Computed values

cubic VIn₂MgF₆ [Fm3̄m]; r2SCAN+U; √⟨u²⟩ per Cartesian component for Mg at 0 K: 0.051 Å; √⟨u²⟩ per Cartesian component for In at 0 K: 0.054 Å; √⟨u²⟩ per Cartesian component for V at 0 K: 0.042 Å; √⟨u²⟩ per Cartesian component for F at 0 K: 0.072 Å
orthorhombic Ca₄SbNTe [Cmcm]; r2SCAN+rVV10; √⟨u²⟩ per Cartesian component for Ca at 0 K: 0.052 Å; √⟨u²⟩ per Cartesian component for Sb at 0 K: 0.039 Å; √⟨u²⟩ per Cartesian component for N at 0 K: 0.059 Å; √⟨u²⟩ per Cartesian component for Te at 0 K: 0.040 Å
alpha-VO₄Te; r2SCAN+U; √⟨u²⟩ per Cartesian component for V at 0 K: 0.039 Å; √⟨u²⟩ per Cartesian component for Te at 0 K: 0.033 Å; √⟨u²⟩ per Cartesian component for O at 0 K: 0.058 Å
trigonal MoSeS [P3̄m1]; r2SCAN+rVV10; √⟨u²⟩ per Cartesian component for Mo at 0 K: 0.032 Å; √⟨u²⟩ per Cartesian component for Se at 0 K: 0.037 Å; √⟨u²⟩ per Cartesian component for S at 0 K: 0.045 Å
triclinic ZnBi₂F₁₂ [P1̄]; r2SCAN+rVV10; √⟨u²⟩ per Cartesian component for Bi at 0 K: 0.034 Å; √⟨u²⟩ per Cartesian component for Zn at 0 K: 0.045 Å; √⟨u²⟩ per Cartesian component for F at 0 K: 0.068 Å
tetragonal ordered Ge₀.₂₅Si₀.₇₅ [P4̄m2]; r²SCAN; √⟨u²⟩ per Cartesian component for Ge at 0 K: 0.040 Å; √⟨u²⟩ per Cartesian component for Si at 0 K: 0.048 Å
BiRhO3 [R3c]; r²SCAN; √⟨u²⟩ per Cartesian component for Bi at 0 K: 0.031 Å; √⟨u²⟩ per Cartesian component for Rh at 0 K: 0.030 Å; √⟨u²⟩ per Cartesian component for O at 0 K: 0.055 Å
monoclinic KZn₄B₃O₉ [P2/c]; r²SCAN; √⟨u²⟩ per Cartesian component for K at 0 K: 0.076 Å; √⟨u²⟩ per Cartesian component for Zn at 0 K: 0.045 Å; √⟨u²⟩ per Cartesian component for B at 0 K: 0.056 Å; √⟨u²⟩ per Cartesian component for O at 0 K: 0.064 Å
trigonal Al₂Y₆SiS₁₄ [P3]; r²SCAN; √⟨u²⟩ per Cartesian component for Y at 0 K: 0.042 Å; √⟨u²⟩ per Cartesian component for Al at 0 K: 0.052 Å; √⟨u²⟩ per Cartesian component for Si at 0 K: 0.047 Å; √⟨u²⟩ per Cartesian component for S at 0 K: 0.051 Å
orthorhombic AlNaI₄ [Pnma]; r2SCAN+rVV10; √⟨u²⟩ per Cartesian component for Na at 0 K: 0.090 Å; √⟨u²⟩ per Cartesian component for Al at 0 K: 0.058 Å; √⟨u²⟩ per Cartesian component for I at 0 K: 0.054 Å
tetragonal BaSi₂As₂ [P4₂mc]; r2SCAN+rVV10; √⟨u²⟩ per Cartesian component for Ba at 0 K: 0.042 Å; √⟨u²⟩ per Cartesian component for Si at 0 K: 0.049 Å; √⟨u²⟩ per Cartesian component for As at 0 K: 0.043 Å
orthorhombic VBaOF₄ [Fdd2]; r2SCAN+U; √⟨u²⟩ per Cartesian component for Ba at 0 K: 0.041 Å; √⟨u²⟩ per Cartesian component for V at 0 K: 0.041 Å; √⟨u²⟩ per Cartesian component for O at 0 K: 0.070 Å; √⟨u²⟩ per Cartesian component for F at 0 K: 0.067 Å
NiAs-type RhTe; r²SCAN; √⟨u²⟩ per Cartesian component for Rh at 0 K: 0.041 Å; √⟨u²⟩ per Cartesian component for Te at 0 K: 0.035 Å
rhombohedral ordered MgSe₀.₅S₀.₅ [R3̄m]; r²SCAN; √⟨u²⟩ per Cartesian component for Mg at 0 K: 0.060 Å; √⟨u²⟩ per Cartesian component for Se at 0 K: 0.041 Å; √⟨u²⟩ per Cartesian component for S at 0 K: 0.052 Å
cubic Bi₃Sr [Pm3̄m]; r2SCAN+rVV10; √⟨u²⟩ per Cartesian component for Sr at 0 K: 0.049 Å; √⟨u²⟩ per Cartesian component for Bi at 0 K: 0.043 Å
tetragonal Fe₂MgSr₄O₆S₂ [P4̄m2]; r²SCAN; √⟨u²⟩ per Cartesian component for Sr at 0 K: 0.040 Å; √⟨u²⟩ per Cartesian component for Mg at 0 K: 0.057 Å; √⟨u²⟩ per Cartesian component for Fe at 0 K: 0.038 Å; √⟨u²⟩ per Cartesian component for O at 0 K: 0.059 Å; √⟨u²⟩ per Cartesian component for S at 0 K: 0.054 Å
tetragonal Al₂Os [I4/mmm]; r²SCAN; √⟨u²⟩ per Cartesian component for Os at 0 K: 0.025 Å; √⟨u²⟩ per Cartesian component for Al at 0 K: 0.046 Å
BaAs [P-62m]; r2SCAN+rVV10; √⟨u²⟩ per Cartesian component for Ba at 0 K: 0.041 Å; √⟨u²⟩ per Cartesian component for As at 0 K: 0.047 Å
trigonal Bi₂Ca₃ [P3̄m1]; r2SCAN+rVV10; √⟨u²⟩ per Cartesian component for Ca at 0 K: 0.058 Å; √⟨u²⟩ per Cartesian component for Bi at 0 K: 0.039 Å
NiAs-type CrSe; r²SCAN; √⟨u²⟩ per Cartesian component for Cr at 0 K: 0.049 Å; √⟨u²⟩ per Cartesian component for Se at 0 K: 0.044 Å
rhombohedral MnHfS₃O₁₂ [R3c]; r2SCAN+U; √⟨u²⟩ per Cartesian component for Mn at 0 K: 0.047 Å; √⟨u²⟩ per Cartesian component for Hf at 0 K: 0.030 Å; √⟨u²⟩ per Cartesian component for S at 0 K: 0.043 Å; √⟨u²⟩ per Cartesian component for O at 0 K: 0.070 Å
monoclinic HfF₄ [C2/c]; r²SCAN; √⟨u²⟩ per Cartesian component for Hf at 0 K: 0.026 Å; √⟨u²⟩ per Cartesian component for F at 0 K: 0.061 Å
trigonal ScAgTe₂ [P3̄m1]; r2SCAN+rVV10; √⟨u²⟩ per Cartesian component for Ag at 0 K: 0.054 Å; √⟨u²⟩ per Cartesian component for Sc at 0 K: 0.051 Å; √⟨u²⟩ per Cartesian component for Te at 0 K: 0.039 Å
rhombohedral YCaAsSe [R3m]; r2SCAN+rVV10; √⟨u²⟩ per Cartesian component for Ca at 0 K: 0.050 Å; √⟨u²⟩ per Cartesian component for Y at 0 K: 0.039 Å; √⟨u²⟩ per Cartesian component for As at 0 K: 0.040 Å; √⟨u²⟩ per Cartesian component for Se at 0 K: 0.042 Å